Simulation summary

According to r2SCAN, InPS4 (space group I-4) (-1.5% biaxial strain in the (100) plane) has a static ε_r of 8.6.
At the PBEsol level, Co₂Ni₅Pt (space group Cmmm) shows a mass density of 11.38 g/cc, a mean nearest-neighbor separation of 2.455 Å, an a of 7.073 Å, a unit-cell parameter b of 7.101 Å, a lattice constant c of 3.523 Å and a mean distance d_avg of the 12 nearest atoms from the Co site of 2.501 Å.